Simulation summary

Crystal  System  Functional  Remark  Shortest relaxed N–Sc distance from the added N [Å]  Distance from the added N to the nearest N (after relaxation) [Å]  Shortest relaxed N–Al distance from the added N [Å]
short-circuited TiN(111)/wz-Al0.67Sc0.33N(0001)/TiN(111) heterostructure with each electrode terminated by its Ti plane  8 cation planes thick, ordered alloy with zigzag chains of the rarer cation, rock-salt TiN strained to fit the film, abrupt single-domain model, polarized from bottom to top, with one added N atom in the layer of cation plane 6 from the bottom, one per 55 Å², neutral cell  r²SCAN+rVV10  not checked against measurements; the electrode is strained by up to 5.6%  2.14  1.48  1.84